DFT results

1. Ni1 Sn1 Ti2 (100) (Ama2, #40), 6.8 Å slab: r2SCAN γ_surf 1.35 J m-2
2. hR3-calcium disilicide (101̄1), 16.1 Å slab: PBEsol γ_surf 1.03 J m-2
3. Al1 B2 N3 (100) (I4̄m2, #119), 6.8 Å slab: PBE γ_surf 2.01 J m-2
4. La1 Sb2 Y1 (112̄0) (R3̄m, #166), 4.5 Å slab: PBEsol (remark: doubtful: it includes the strain energy of another functional's geometry) γ_surf 0.97 J m-2
5. MgZnSe2 (P63mc), (10-10) surface, 10.6 Å film: rVV10 (remark: doubtful: it includes the strain energy of another functional's geometry) γ_surf 0.64 J m-2
6. scandium monophosphide (112̄0) (P6₃/mmc, #194), 3.7 Å slab: PBEsol γ_surf 1.26 J m-2
7. elemental manganese (311) (Fm3̄m, #225), 13.6 Å slab: PBEsol (remark: doubtful) γ_surf 3.66 J m-2
8. Zr6CN5 (C2/m), (100) surface, 9.7 Å film: MACE-MPA-0 (machine-learned potential) γ_surf 2.33 J m-2